Relaxed structures from a DFT study of these cases:
- C on Ga's site with added H near the interface of Si3N4 on the polar faces of GaN
- C on Ga's site near the interface of Si3N4 on the polar faces of GaN

They can include metastable forms and reference structures, such as a clean host or a free molecule. Learned potentials proposed many of the starting structures, and made any amorphous part.

A periodic cell (CGa74H21N146Si50, charge +3), relaxed in r2SCAN:
292
Lattice="11.4786 0 0 -0.4415 11.4701 0 -0.2932 -0.2245 23.9293" pbc="T T T"
H 7.243 10.303 0.016
N 10.161 1.235 0.441
N 0.033 6.634 0.533
N 9.184 4.407 0.681
N 6.992 1.968 0.813
N 3.843 2.718 0.838
N 0.762 3.572 0.834
N 6.132 4.984 0.765
N 2.169 8.863 0.829
N 10.538 9.641 0.781
N 4.305 11.091 0.775
N 1.684 0.449 0.906
N 3.053 5.776 0.924
N 8.301 7.356 0.925
N 5.262 8.081 0.897
N 7.416 10.405 1.005
Ga 8.74 2.505 1.263
Ga 10.127 7.844 1.349
Ga 9.227 10.975 1.322
Ga 0.375 1.703 1.379
Ga 5.694 3.18 1.423
Ga 10.945 4.879 1.424
Ga 4.775 6.27 1.431
Ga 1.763 7.048 1.378
Ga 0.834 10.168 1.393
Ga 6.535 0.269 1.46
Ga 3.402 0.909 1.47
Ga 2.573 4.061 1.484
Ga 7.85 5.562 1.468
Ga 3.919 9.341 1.503
Ga 6.999 8.618 1.563
N 0.352 1.744 3.348
N 8.795 2.507 3.28
N 10.962 4.831 3.343
N 10.103 7.847 3.31
N 9.215 10.94 3.299
N 6.532 0.196 3.41
N 3.47 0.949 3.413
N 5.652 3.262 3.38
N 2.564 4.006 3.42
N 7.871 5.547 3.386
N 4.808 6.316 3.395
N 1.691 7.091 3.353
N 3.906 9.364 3.421
N 0.816 10.128 3.36
N 6.998 8.613 3.466
Ga 1.677 0.452 4.005
Ga 10.083 1.233 4.005
Ga 7.011 1.996 3.974
Ga 3.9 2.736 4.042
Ga 0.792 3.514 4.017
Ga 9.206 4.27 4.002
Ga 6.104 5.03 4.037
Ga 3.018 5.811 4.005
Ga -0.058 6.599 4.017
Ga 8.344 7.333 4.017
Ga 2.12 8.864 4.036
Ga 10.524 9.65 3.972
Ga 7.454 10.423 4.021
Ga 5.231 8.088 4.071
Ga 4.344 11.156 4.068
N 7.003 1.986 5.944
N 10.525 9.647 5.929
N 1.678 0.453 5.976
N 10.088 1.216 5.97
N 3.894 2.741 5.991
N 0.797 3.512 5.975
N 9.21 4.277 5.964
N 6.113 5.034 5.983
N 3.008 5.809 5.969
N -0.069 6.577 5.961
N 8.335 7.339 5.957
N 5.229 8.094 6.009
N 2.12 8.87 5.989
N 7.451 10.405 5.979
N 4.335 11.159 6.01
Ga 6.555 0.205 6.604
Ga 3.436 0.961 6.634
Ga 0.37 1.73 6.639
Ga 8.76 2.486 6.598
Ga 5.668 3.242 6.604
Ga 2.568 4.021 6.612
Ga 10.975 4.8 6.617
Ga 7.881 5.562 6.591
Ga 4.775 6.298 6.611
Ga 1.691 7.083 6.62
Ga 10.096 7.873 6.566
Ga 7.01 8.614 6.6
Ga 3.891 9.368 6.617
Ga 0.794 10.146 6.636
Ga 9.217 10.901 6.623
N 10.1 7.897 8.498
N 6.54 0.188 8.568
N 3.426 0.958 8.595
N 0.377 1.73 8.618
N 8.761 2.48 8.558
N 5.66 3.238 8.56
N 2.565 4.014 8.572
N 10.984 4.82 8.594
N 7.883 5.588 8.552
N 4.769 6.284 8.561
N 1.672 7.083 8.585
N 7.02 8.603 8.568
N 3.891 9.348 8.559
N 0.786 10.132 8.622
N 9.224 10.879 8.597
Ga 9.195 4.284 9.132
Ga 5.237 8.074 9.138
Ga 10.086 1.198 9.212
Ga 6.987 1.974 9.189
Ga 3.884 2.743 9.222
Ga 6.12 5.023 9.162
Ga 2.991 5.796 9.2
Ga -0.115 6.648 9.184
Ga 8.395 7.368 9.165
Ga 2.132 8.863 9.22
Ga 7.44 10.398 9.186
Ga 4.309 11.138 9.176
Ga 1.681 0.428 9.295
Ga 0.82 3.519 9.251
Ga 10.521 9.6 9.302
N 9.187 4.309 11.057
N 6.159 5.018 11.12
N 5.3 8.031 11.076
N 4.264 11.089 11.115
N 10.068 1.151 11.165
N 6.987 1.96 11.159
N 3.876 2.751 11.187
N 2.946 5.819 11.155
N -0.322 6.866 11.183
N 8.668 7.468 11.16
N 2.164 8.83 11.176
N 7.418 10.396 11.154
N 1.651 0.37 11.29
N 0.791 3.571 11.252
N 10.451 9.349 11.389
Ga 6.462 0.158 11.704
Ga 8.776 2.516 11.702
Ga 10.906 4.914 11.65
Ga 7.92 5.624 11.715
Ga 4.776 6.257 11.698
Ga 7.059 8.598 11.687
Ga 3.959 9.274 11.738
Ga 5.666 3.222 11.764
Ga 1.619 7.098 11.799
C 10.06 7.84 11.77
Ga 3.453 0.933 11.874
Ga 0.328 1.711 11.871
Ga 2.585 4.053 11.916
Ga 9.114 10.896 11.903
Ga 0.897 10.016 12.032
N 9.991 7.765 13.274
H 3.715 1.097 13.447
H 0.213 1.566 13.413
N 6.109 0.002 13.54
N 8.951 2.941 13.546
N 10.783 5.197 13.574
N 8.08 5.773 13.63
N 4.999 6.096 13.596
N 6.973 8.278 13.554
N 1.423 7.103 13.717
N 4.066 8.674 13.732
N 2.968 4.26 13.808
N 9.04 -0.033 13.935
N 5.585 3.128 13.875
H -0.022 4.534 13.991
Si 8.399 7.431 14.043
N 1.553 9.774 13.955
H 6.561 3.375 14.081
Si 9.14 4.56 14.082
H 4.27 9.613 14.111
Si -0.21 6.833 14.162
Si 5.496 7.606 14.178
H 0.45 2.677 14.432
Si 4.583 4.64 14.36
Si 2.4 8.319 14.472
H 9.332 10.95 14.506
Si 5.63 1.331 14.569
Si 6.97 11.172 14.601
Si 8.853 1.703 14.705
N 0.546 3.415 15.139
Si 0.908 10.59 15.242
N 7.274 1.366 15.274
Si 2.158 3.925 15.275
N 1.538 0.8 15.485
N 9.196 4.324 15.746
N 8.533 7.924 15.74
N 10.685 10.642 15.663
N 4.668 0.48 15.892
N 10.109 1.833 15.903
N 3.343 2.766 15.866
N -0.398 6.832 15.923
N 5.727 7.638 15.887
N 6.59 10.171 15.902
N 4.726 4.835 16.087
Si 10.611 3.46 16.166
N 2.83 8.03 16.156
Si -0.088 0.804 16.266
Si 3.03 1.174 16.26
H 9.042 5.12 16.352
N 1.96 5.279 16.383
Si 7.074 8.595 16.392
Si 9.815 7.612 16.845
Si 4.408 7.924 16.886
N 1.307 10.022 16.879
Si 5.286 10.869 16.899
Si 4.556 3.352 16.982
H 6.446 2.075 17.064
Si 0.49 5.782 17.102
Si 3.454 5.407 17.194
Si -0.344 10.201 17.287
N 4.262 9.578 17.502
N 11.08 4.234 17.589
Si 2.526 9.161 17.588
N 5.7 2.353 17.709
H 6.815 6.034 17.81
N 2.605 1.351 17.913
N 10.307 8.922 17.914
N -0.119 0.319 17.991
N 9.403 6.455 18.038
N 4.082 6.703 18.09
N 7.124 8.762 18.114
N 6.86 0.117 18.153
N 3.497 4.004 18.185
H 2.022 0.622 18.299
N 0.606 6.768 18.54
H 8.763 2.145 18.641
Si 7.94 5.988 18.757
Si 2.676 2.723 18.933
Si 7.39 10.361 18.854
Si 10.079 3.891 19.035
Si 5.922 1.265 19.144
N 9.669 2.212 19.1
N 8.376 4.434 19.32
Si 10.575 6.52 19.331
N 2.123 8.847 19.317
Si 10.381 0.691 19.407
N 8.992 10.68 19.48
Si 10.114 9.306 19.615
Si 6.521 8.131 19.686
Si 4.29 6.283 19.813
N 4.992 -0.07 19.942
Si 1.609 7.269 19.906
N 1.31 3.025 19.966
N 10.954 4.993 20.049
N 3.832 2.296 20.103
N 5.437 4.904 20.147
N 2.569 5.863 20.246
N 7.522 6.865 20.216
N 6.413 2.481 20.345
N 9.895 7.772 20.29
N 4.915 7.925 20.25
N 6.658 9.754 20.292
Si 7.135 4.045 20.425
N 2.152 0.317 20.492
Si 1.143 4.657 20.605
N -0.02 9.88 20.576
Si 1.73 10.06 20.566
Si 4.906 3.37 20.749
Si 3.786 0.736 20.787
Si 4.796 9.731 20.792
N 10.996 0.929 21.128
Si 1.135 1.588 21.052
H -0.387 10.683 21.108
N 0.685 7.359 21.52
Si 8.701 7.364 21.467
H 0.168 8.239 21.5
N 3.147 9.873 21.662
Si 7.272 10.095 21.901
N 8.37 0.285 22.136
N 7.368 4.304 22.163
N 0.786 4.827 22.315
N 9.554 6.02 22.346
N 8.214 8.742 22.305
N 4.522 3.635 22.406
N 5.542 10.143 22.387
H 7.569 0.818 22.497
N 4.087 0.935 22.464
Si 9.808 1.257 22.497
N 1.678 2.284 22.543
N 10.129 3.034 22.511
H 5.495 6.118 22.556
Si -0.162 6.234 22.642
Si 8.972 4.392 22.836
Si 5.793 4.723 22.945
Si 3.44 2.401 23.047
Si 0.381 3.349 23.041
Si 4.065 10.822 22.954
H 1.938 8.637 23.737
H 10.172 9.4 23.689
H 7.948 7.279 23.843
H 5.008 7.908 23.806

A periodic cell (CGa74H21N146Si50, charge +1), relaxed in r2SCAN:
292
Lattice="11.4786 0 0 -0.4415 11.4701 0 -0.2932 -0.2245 23.9293" pbc="T T T"
H 7.247 10.309 0.021
N 10.161 1.229 0.443
N 0.032 6.626 0.543
N 9.184 4.4 0.683
N 1.687 0.428 0.843
N 6.992 1.963 0.792
N 3.84 2.71 0.842
N 0.763 3.562 0.837
N 6.131 4.977 0.766
N 2.168 8.854 0.829
N 10.539 9.632 0.784
N 4.303 11.09 0.782
N 3.059 5.769 0.855
N 8.304 7.351 0.923
N 5.262 8.074 0.885
N 7.418 10.404 1.011
Ga 8.735 2.496 1.249
Ga 10.134 7.836 1.344
Ga 9.233 10.969 1.316
Ga 6.528 0.274 1.447
Ga 0.404 1.676 1.356
Ga 5.692 3.167 1.41
Ga 10.95 4.867 1.416
Ga 4.751 6.258 1.412
Ga 1.789 7.024 1.356
Ga 0.842 10.178 1.385
Ga 3.374 0.899 1.456
Ga 2.585 4.083 1.466
Ga 7.845 5.555 1.456
Ga 6.995 8.611 1.545
Ga 3.919 9.335 1.487
N 0.355 1.735 3.333
N 8.794 2.497 3.266
N 10.967 4.819 3.333
N 1.699 7.081 3.34
N 10.105 7.838 3.309
N 9.22 10.931 3.301
N 6.529 0.194 3.399
N 3.474 0.943 3.407
N 5.653 3.252 3.37
N 2.571 3.995 3.407
N 7.873 5.537 3.372
N 4.815 6.31 3.38
N 6.998 8.607 3.45
N 3.912 9.36 3.407
N 0.814 10.116 3.365
Ga 1.682 0.449 3.977
Ga 10.091 1.236 3.981
Ga 7.012 1.991 3.961
Ga 3.901 2.729 4.03
Ga 0.805 3.502 3.995
Ga 9.21 4.26 3.978
Ga 6.101 5.022 4.016
Ga 3.027 5.798 3.981
Ga -0.044 6.586 3.995
Ga 8.341 7.323 3.994
Ga 2.128 8.85 4.005
Ga 10.529 9.636 3.967
Ga 7.447 10.419 3.991
Ga 5.228 8.075 4.053
Ga 4.342 11.151 4.055
N 7.008 1.978 5.936
N 9.217 4.264 5.928
N 3.025 5.794 5.945
N -0.051 6.555 5.936
N 8.325 7.325 5.93
N 7.442 10.406 5.946
N 1.689 0.455 5.957
N 10.094 1.223 5.952
N 3.902 2.734 5.983
N 0.813 3.494 5.952
N 6.112 5.021 5.957
N 5.227 8.086 5.988
N 2.14 8.861 5.957
N 10.525 9.629 5.954
N 4.34 11.152 6.003
Ga 10.091 7.807 6.531
Ga 6.555 0.203 6.599
Ga 3.448 0.96 6.623
Ga 0.38 1.725 6.626
Ga 8.761 2.49 6.589
Ga 5.673 3.237 6.594
Ga 2.576 4.017 6.602
Ga 10.984 4.771 6.589
Ga 7.88 5.537 6.561
Ga 4.787 6.288 6.599
Ga 1.716 7.072 6.59
Ga 7.004 8.613 6.573
Ga 3.901 9.36 6.612
Ga 0.838 10.144 6.561
Ga 9.19 10.921 6.554
N 8.765 2.477 8.548
N 5.666 3.226 8.548
N 10.998 4.77 8.531
N 7.884 5.544 8.489
N 4.798 6.279 8.546
N 1.729 7.087 8.524
N 10.095 7.812 8.483
N 7.001 8.628 8.51
N 6.549 0.187 8.569
N 3.433 0.953 8.586
N 0.386 1.711 8.61
N 2.575 4.012 8.563
N 3.889 9.352 8.557
N 0.821 10.133 8.584
N 9.202 10.9 8.563
Ga 10.521 9.587 8.84
Ga 9.216 4.297 9.12
Ga 5.244 8.071 9.134
Ga 10.09 1.217 9.205
Ga 6.994 1.975 9.19
Ga 3.895 2.748 9.212
Ga 6.14 5.01 9.164
Ga 3.021 5.796 9.203
Ga -0.035 6.577 9.192
Ga 8.326 7.333 9.172
Ga 2.139 8.837 9.226
Ga 7.43 10.381 9.198
Ga 4.316 11.135 9.173
Ga 1.695 0.432 9.286
Ga 0.832 3.511 9.255
N 0.039 6.584 11.043
N 8.277 7.372 11.022
N 9.22 4.341 11.051
N 6.165 4.965 11.12
N 3.057 5.798 11.148
N 5.234 8.053 11.073
N 4.265 11.098 11.119
N 10.064 1.229 11.157
N 6.999 1.959 11.167
N 3.896 2.755 11.17
N 2.148 8.845 11.199
N 7.419 10.407 11.181
N 1.701 0.406 11.285
N 0.832 3.495 11.261
Ga 10.982 4.92 11.616
Ga 6.446 0.17 11.725
Ga 8.77 2.602 11.694
Ga 7.916 5.67 11.662
Ga 4.836 6.246 11.698
Ga 7.019 8.557 11.664
Ga 3.957 9.274 11.737
Ga 5.67 3.224 11.769
Ga 1.677 7.03 11.779
Ga 3.498 0.991 11.861
Ga 0.35 1.715 11.884
Ga 2.604 4.064 11.916
Ga 8.951 11.16 12.017
N 10.49 9.763 12.128
Ga 1.166 10.166 12.154
C 10.267 8.795 12.821
H 3.718 1.117 13.449
H 0.189 1.476 13.414
N 6.092 0.039 13.567
N 8.949 2.976 13.558
N 10.813 5.232 13.592
N 8.142 5.814 13.625
N 5.036 6.114 13.608
N 10.053 7.88 13.631
N 6.968 8.318 13.592
N 1.46 7.151 13.747
N 2.952 4.293 13.8
N 4.081 8.699 13.756
N 5.568 3.148 13.869
N 8.997 0.041 13.985
H -0.004 4.539 14.002
N 1.633 9.828 14.027
H 6.542 3.391 14.085
Si 9.178 4.591 14.086
H 4.295 9.64 14.125
Si 8.293 7.408 14.158
Si 5.488 7.624 14.202
Si -0.079 6.755 14.299
H 0.449 2.657 14.449
Si 4.557 4.664 14.357
Si 2.445 8.34 14.517
H 9.311 11.026 14.524
Si 5.573 1.366 14.598
Si 6.928 11.224 14.657
Si 8.81 1.771 14.752
N 0.552 3.408 15.137
N 7.234 1.418 15.312
Si 2.183 3.905 15.264
Si 0.922 10.611 15.298
N 1.52 0.816 15.524
N 10.684 10.634 15.678
N 3.374 2.74 15.848
N 9.216 4.333 15.75
N 8.495 7.897 15.822
N 4.648 0.461 15.921
N 10.097 1.843 15.922
N 5.711 7.659 15.914
N 6.585 10.193 15.939
N -0.379 6.795 16.005
N 4.707 4.84 16.09
Si 10.627 3.461 16.179
N 2.825 8.035 16.193
Si -0.108 0.803 16.293
Si 3.022 1.185 16.299
H 9.045 5.106 16.381
N 1.951 5.26 16.392
Si 7.045 8.612 16.446
Si 9.812 7.591 16.901
Si 4.398 7.926 16.927
N 1.298 10.024 16.921
Si 5.266 10.874 16.944
Si 4.54 3.35 16.99
H 6.426 2.075 17.08
Si 3.447 5.4 17.206
Si 0.509 5.741 17.173
Si -0.358 10.197 17.315
N 4.258 9.576 17.549
N 11.082 4.209 17.617
Si 2.524 9.162 17.63
N 5.692 2.366 17.731
H 6.817 6.039 17.828
N 2.585 1.359 17.938
N 10.301 8.913 17.94
N -0.147 0.313 18.006
N 9.399 6.431 18.073
N 4.074 6.694 18.112
N 6.856 0.126 18.183
N 3.487 4.006 18.197
N 7.104 8.769 18.153
H 2.051 0.615 18.358
N 0.607 6.751 18.587
H 8.73 2.138 18.69
Si 7.927 5.984 18.791
Si 2.673 2.735 18.947
Si 7.375 10.365 18.89
N 9.649 2.202 19.121
Si 10.064 3.88 19.062
Si 5.909 1.278 19.165
N 8.36 4.422 19.335
N 2.113 8.842 19.349
Si 10.364 0.682 19.431
Si 10.568 6.508 19.372
N 8.983 10.669 19.506
Si 6.508 8.122 19.725
Si 10.109 9.292 19.654
Si 4.283 6.269 19.838
N 4.977 -0.07 19.954
N 1.299 3.025 19.972
Si 1.607 7.263 19.956
N 3.824 2.295 20.117
N 10.933 4.977 20.074
N 5.431 4.896 20.169
N 7.503 6.854 20.241
N 2.567 5.855 20.275
N 9.897 7.763 20.314
N 4.901 7.919 20.277
N 6.643 9.751 20.319
N 6.408 2.471 20.377
Si 7.119 4.037 20.442
N 2.144 0.315 20.51
Si 1.128 4.649 20.623
N -0.026 9.884 20.598
Si 1.721 10.061 20.596
Si 3.777 0.737 20.801
Si 4.901 3.363 20.765
Si 4.782 9.733 20.811
N 10.992 0.929 21.139
Si 1.132 1.593 21.062
H -0.386 10.7 21.113
Si 8.696 7.363 21.474
H 0.164 8.228 21.526
N 0.703 7.363 21.564
N 3.14 9.872 21.683
Si 7.262 10.091 21.922
N 8.365 0.281 22.145
N 7.365 4.303 22.176
N 0.774 4.826 22.326
N 8.208 8.741 22.317
N 4.516 3.635 22.417
N 9.548 6.021 22.361
N 5.532 10.144 22.407
H 7.563 0.822 22.495
N 4.08 0.937 22.475
Si 9.803 1.254 22.506
N 1.678 2.297 22.541
N 10.123 3.029 22.517
H 5.495 6.118 22.566
Si -0.163 6.233 22.656
Si 8.97 4.39 22.84
Si 5.787 4.721 22.949
Si 0.382 3.347 23.046
Si 4.054 10.826 22.965
Si 3.43 2.402 23.053
H 1.932 8.633 23.736
H 10.177 9.395 23.692
H 7.958 7.276 23.841
H 5.002 7.901 23.794

A periodic cell (CGa74H21N146Si50, charge -1), relaxed in r2SCAN:
292
Lattice="11.4786 0 0 -0.4415 11.4701 0 -0.2932 -0.2245 23.9293" pbc="T T T"
H 7.224 10.305 0.014
N 10.154 1.222 0.441
N 0.024 6.616 0.545
N 9.177 4.393 0.681
N 1.678 0.418 0.836
N 6.984 1.953 0.788
N 3.832 2.702 0.84
N 0.757 3.553 0.834
N 6.126 4.968 0.764
N 2.156 8.844 0.825
N 10.528 9.623 0.778
N 4.297 11.079 0.778
N 3.049 5.759 0.852
N 8.294 7.343 0.917
N 5.251 8.065 0.88
N 7.407 10.395 1.003
Ga 8.728 2.486 1.248
Ga 10.124 7.826 1.343
Ga 9.222 10.96 1.312
Ga 6.518 0.265 1.448
Ga 0.396 1.666 1.356
Ga 5.684 3.158 1.408
Ga 10.943 4.858 1.415
Ga 4.742 6.247 1.41
Ga 1.779 7.013 1.359
Ga 0.831 10.169 1.384
Ga 3.364 0.888 1.452
Ga 2.577 4.072 1.467
Ga 7.838 5.546 1.455
Ga 6.985 8.603 1.542
Ga 3.907 9.327 1.484
N 0.343 1.721 3.331
N 8.781 2.484 3.262
N 10.956 4.807 3.33
N 1.685 7.069 3.339
N 10.092 7.825 3.304
N 9.206 10.919 3.293
N 6.514 0.182 3.396
N 3.458 0.929 3.402
N 5.639 3.239 3.365
N 2.559 3.982 3.405
N 7.86 5.526 3.369
N 4.801 6.298 3.374
N 6.983 8.596 3.444
N 3.896 9.348 3.401
N 0.799 10.104 3.359
Ga 1.667 0.434 3.988
Ga 10.078 1.222 3.988
Ga 6.997 1.979 3.968
Ga 3.887 2.714 4.036
Ga 0.792 3.487 4.002
Ga 9.198 4.246 3.978
Ga 6.085 5.009 4.018
Ga 3.014 5.785 3.989
Ga -0.058 6.574 4
Ga 8.326 7.313 3.999
Ga 2.112 8.839 4.012
Ga 10.514 9.625 3.972
Ga 7.434 10.41 3.995
Ga 5.211 8.064 4.053
Ga 4.327 11.138 4.061
N 6.989 1.965 5.933
N 0.797 3.476 5.949
N 9.2 4.246 5.918
N 6.09 5.004 5.949
N 3.008 5.778 5.944
N -0.069 6.541 5.934
N 8.306 7.312 5.927
N 10.505 9.615 5.944
N 7.426 10.397 5.941
N 1.668 0.434 5.959
N 10.077 1.205 5.95
N 3.883 2.715 5.983
N 5.202 8.073 5.979
N 2.118 8.849 5.955
N 4.32 11.136 6.001
Ga 10.073 7.798 6.544
Ga 6.534 0.189 6.613
Ga 3.425 0.941 6.642
Ga 0.361 1.707 6.645
Ga 8.743 2.474 6.599
Ga 5.653 3.223 6.608
Ga 2.559 4 6.615
Ga 10.966 4.754 6.595
Ga 7.861 5.517 6.559
Ga 4.77 6.276 6.611
Ga 1.7 7.058 6.601
Ga 6.979 8.605 6.573
Ga 3.877 9.345 6.629
Ga 0.811 10.125 6.589
Ga 9.175 10.903 6.576
N 8.742 2.461 8.543
N 10.978 4.748 8.523
N 7.861 5.516 8.47
N 4.782 6.265 8.545
N 1.715 7.07 8.522
N 10.073 7.793 8.485
N 6.966 8.626 8.49
N 6.521 0.176 8.567
N 3.402 0.929 8.593
N 0.364 1.69 8.612
N 5.64 3.21 8.551
N 2.556 3.992 8.564
N 3.858 9.336 8.561
N 0.788 10.106 8.592
N 9.182 10.883 8.568
Ga 10.489 9.562 8.909
Ga 9.196 4.283 9.136
Ga 8.282 7.315 9.149
Ga 10.064 1.207 9.234
Ga 6.973 1.961 9.208
Ga 3.869 2.721 9.233
Ga 6.124 4.995 9.185
Ga 3.005 5.778 9.219
Ga -0.049 6.552 9.202
Ga 5.221 8.061 9.161
Ga 7.404 10.369 9.221
Ga 4.29 11.115 9.199
Ga 1.663 0.403 9.329
Ga 0.811 3.492 9.274
Ga 2.111 8.816 9.268
N 9.204 4.332 11.049
N 0.063 6.534 11.034
N 8.17 7.35 10.964
N 6.145 4.941 11.127
N 3.057 5.765 11.15
N 5.19 8.052 11.081
N 4.243 11.079 11.133
N 10.028 1.227 11.165
N 6.977 1.951 11.17
N 3.864 2.707 11.18
N 2.099 8.829 11.221
N 7.397 10.415 11.172
N 1.645 0.339 11.302
N 0.818 3.467 11.26
Ga 10.967 4.901 11.641
Ga 6.436 0.155 11.733
Ga 8.753 2.594 11.722
Ga 7.903 5.677 11.694
Ga 4.831 6.24 11.709
Ga 6.995 8.576 11.695
Ga 5.637 3.2 11.77
Ga 1.682 7.006 11.808
Ga 3.898 9.262 11.773
Ga 3.43 0.924 11.881
Ga 0.323 1.679 11.882
Ga 2.59 4.035 11.921
Ga 9.023 11.056 12.005
Ga 0.891 10.029 12.182
N 10.418 9.764 12.274
C 9.791 8.824 13.015
H 0.16 1.51 13.422
H 3.665 1.09 13.459
N 6.075 0.055 13.574
N 8.893 3.043 13.577
N 10.863 5.209 13.6
N 8.218 5.964 13.581
N 5.037 6.09 13.616
N 6.914 8.353 13.595
N 10.307 7.83 13.712
N 2.955 4.248 13.808
N 1.607 7.046 13.776
N 4.092 8.683 13.779
N 5.557 3.136 13.867
N 8.967 0.1 13.983
H 0.011 4.494 13.994
Si 8.5 7.681 13.975
H 6.538 3.374 14.061
Si 9.172 4.691 14.076
H 4.326 9.621 14.139
N 1.622 9.772 14.053
Si 5.516 7.601 14.207
Si 0.013 6.759 14.285
Si 4.556 4.648 14.355
H 0.454 2.649 14.468
Si 2.472 8.317 14.522
H 9.281 11.061 14.483
Si 5.568 1.369 14.608
Si 6.923 11.23 14.65
Si 8.783 1.801 14.743
N 0.566 3.379 15.178
N 7.21 1.432 15.33
Si 2.19 3.889 15.277
Si 0.922 10.589 15.299
N 1.525 0.804 15.521
N 9.224 4.388 15.743
N 10.688 10.644 15.699
N 8.553 8.004 15.767
N 4.644 0.452 15.938
N 10.077 1.861 15.924
N 3.383 2.726 15.868
N 5.734 7.646 15.929
N 6.578 10.202 15.939
N -0.319 6.783 16.021
N 4.716 4.825 16.095
Si 10.611 3.48 16.169
N 2.843 8.029 16.223
Si -0.114 0.816 16.273
Si 3.019 1.169 16.304
N 1.968 5.236 16.415
H 9.09 5.168 16.373
Si 7.083 8.614 16.402
Si 9.839 7.615 16.842
Si 4.424 7.925 16.936
N 1.317 10.046 16.947
Si 5.27 10.866 16.939
Si 4.548 3.338 16.996
H 6.421 2.055 17.067
Si 3.467 5.394 17.209
Si 0.522 5.742 17.172
Si -0.343 10.217 17.324
N 11.074 4.207 17.623
Si 2.536 9.157 17.625
N 4.275 9.572 17.574
N 5.706 2.359 17.737
H 6.814 6.046 17.816
N 2.588 1.356 17.949
N 10.342 8.914 17.947
N -0.146 0.337 18.01
N 9.402 6.462 18.044
N 4.098 6.683 18.123
N 7.12 8.767 18.136
N 6.875 0.124 18.187
N 3.509 4.003 18.215
H 2.031 0.621 18.356
H 8.747 2.135 18.647
N 0.623 6.735 18.607
Si 7.939 6 18.761
Si 2.674 2.737 18.947
Si 7.392 10.355 18.875
N 9.632 2.204 19.145
Si 10.061 3.882 19.053
Si 5.938 1.273 19.158
N 8.357 4.436 19.319
Si 10.565 6.513 19.347
Si 10.364 0.686 19.425
N 2.124 8.835 19.36
N 8.995 10.664 19.51
Si 10.127 9.288 19.641
Si 6.515 8.124 19.699
Si 4.288 6.271 19.838
N 4.989 -0.06 19.96
N 1.291 3.025 19.969
Si 1.613 7.26 19.963
N 3.8 2.307 20.147
N 10.919 4.981 20.076
N 5.436 4.898 20.184
N 7.509 6.856 20.227
N 2.575 5.855 20.293
N 9.909 7.761 20.313
N 4.913 7.92 20.281
N 6.649 9.749 20.309
N 6.407 2.478 20.375
Si 7.115 4.052 20.427
N 2.149 0.31 20.518
Si 1.117 4.651 20.614
N -0.018 9.879 20.61
Si 1.728 10.055 20.594
Si 3.782 0.741 20.799
Si 4.902 3.362 20.765
Si 4.793 9.732 20.802
N 10.994 0.93 21.141
Si 1.135 1.592 21.056
H -0.38 10.695 21.121
Si 8.698 7.362 21.459
H 0.168 8.228 21.538
N 0.709 7.364 21.585
N 3.15 9.868 21.683
Si 7.269 10.084 21.91
N 8.368 0.276 22.143
N 7.366 4.304 22.171
N 0.767 4.821 22.323
N 8.211 8.734 22.315
N 4.521 3.63 22.423
N 9.544 6.019 22.363
N 5.542 10.143 22.404
H 7.567 0.811 22.498
N 4.084 0.932 22.478
Si 9.805 1.251 22.498
N 1.678 2.294 22.54
N 10.12 3.025 22.52
H 5.497 6.116 22.573
Si -0.167 6.23 22.652
Si 8.968 4.389 22.835
Si 5.789 4.716 22.945
Si 3.43 2.398 23.048
Si 0.38 3.342 23.042
Si 4.058 10.819 22.958
H 1.918 8.618 23.732
H 10.162 9.382 23.686
H 7.952 7.267 23.835
H 4.991 7.891 23.789
